First-principles data

Mn2TeI8 in C2/m, no. 12; r²SCAN+U+rVV10; distance between the nearest manganese and iodine atoms 2.63 Å; distance between the nearest tellurium and iodine atoms 2.98 Å
AlGa2Zn9 in P4/mmm, no. 123; r2SCAN; distance between the nearest zinc and aluminum atoms 2.75 Å; first-neighbor distance r(Zn–Zn) 2.75 Å; distance between the nearest zinc and gallium atoms 2.77 Å
Ga2CuRh3 in P-3m1, no. 164; r2SCAN; distance between the nearest rhodium and gallium atoms 2.53 Å; distance between the nearest rhodium and copper atoms 2.59 Å
KBaGdMo3O12 in C2; r2SCAN; distance between the nearest molybdenum and oxygen atoms 1.74 Å; distance between the nearest gadolinium and oxygen atoms 2.34 Å; distance between the nearest barium and oxygen atoms 2.68 Å; distance between the nearest potassium and oxygen atoms 2.71 Å
CdAgAsTe3 in Cc, no. 9; r²SCAN+rVV10; distance between the nearest arsenic and tellurium atoms 2.62 Å; distance between the nearest silver and tellurium atoms 2.77 Å; distance between the nearest cadmium and tellurium atoms 2.79 Å
Ag2YF5 in Pnma, no. 62; r2SCAN; distance between the nearest yttrium and fluorine atoms 2.18 Å; distance between the nearest silver and fluorine atoms 2.47 Å
PuSi2 in P6/mmm, no. 191; r2SCAN; first-neighbor distance r(Si–Si) 2.32 Å; distance between the nearest plutonium and silicon atoms 3.07 Å
Sn4InAg3Ca2 in P-4m2, no. 115; r2SCAN; distance between the nearest silver and tin atoms 2.66 Å; distance between the nearest indium and tin atoms 2.88 Å; distance between the nearest calcium and silver atoms 3.42 Å